Simulation summary

transition-state theory with Eckart tunneling on ωB97M-V//ωB97X-D3(BJ) predicts that the gas-phase abstraction Cu(dmap)2 + H → Cu(CH3N(CH3)CHCH(CH3)O)(dmap) + H2 (dmap: 1-dimethylamino-2-propoxide) (remark: not checked against measurements) has a base-10 logarithm of the limiting high-pressure rate constant k_∞ in cm³ molecule⁻¹ s⁻¹ at 100 °C of -14.7, a base-10 logarithm of the limiting high-pressure rate constant k_∞ in cm³ molecule⁻¹ s⁻¹ at 200 °C of -13.8, a base-10 logarithm of the limiting high-pressure rate constant k_∞ in cm³ molecule⁻¹ s⁻¹ at 300 °C of -13.2 and a base-10 logarithm of the limiting high-pressure rate constant k_∞ in cm³ molecule⁻¹ s⁻¹ at 400 °C of -12.8.
r2SCAN+rVV10//rev-vdW-DF2 predicts that the (310) facet of cobalt disilicide (CoSi2) [Fm-3m] (remark: not checked against measurements) has a surface formation energy of 2.61 J m⁻².